Simulation summary

## In<sub>2</sub>GaP<sub>3</sub> [Imm2]
LDA results
mean atomic volume: 23.1 Å³/atom

## Pt4SiGe [Cmmm], neutral Pt-on-Si antisite, 24-atom cell
r²SCAN results
D(E) averaged from about 0.4 eV below to about 0.4 eV above E<sub>F</sub>: 0.371 states/eV per atom

## Al<sub>2</sub>Ir [P4/mmm], point defect V<sub>Ir</sub>[0], supercell of 24 atoms, under iridium-rich conditions
SevenNet-0 (machine-learned potential) results
E<sub>f</sub>: 2.16 eV

## hexagonal tungsten disilicide [P6<sub>2</sub>22]
r²SCAN results
cell parameter a: 4.579 Å
unit-cell parameter c: 6.612 Å
measured: a = 4.614, c = 6.414 Å (hexagonal)

## TiSSe, freestanding sheet
PBE results
D(E) averaged from about 0.4 eV below to about 0.4 eV above E<sub>F</sub>: 0.259 states/eV per atom

## PdAuSn<sub>8</sub> [C222], (010) facet, film thickness 17.6 Å
PBEsol results
electron work function: 3.97 eV

## SnZnSeTe [R3m]
PBEsol results
D(E) averaged from about 0.2 eV below to about 0.2 eV above E<sub>F</sub>: 0.208 states/eV per atom
mean Fermi speed: 6.474 10⁵ m/s

## ordered Hf<sub>0.5</sub>Zr<sub>0.5</sub>O<sub>2</sub> [I-4m2], (100) facet, film thickness 6.0 Å
PBE results
calculated band gap: 3.69 eV